First-principles data

Crystal; Space group; System; Functional; Remark; Density of states N(E) averaged over approximately E_F ± 0.4 eV [states/eV per atom]; Spin polarization near the Fermi level [%]; M_tot per cell [Bohr magnetons]; Maximum site-projected spin moment [Bohr magnetons]
Ti₂Co₆B; Fm-3m; palladium on the cobalt site, substitution level 1/24; r²SCAN+rVV10; doubtful; 0.381; -48.17; 10.74; 0.874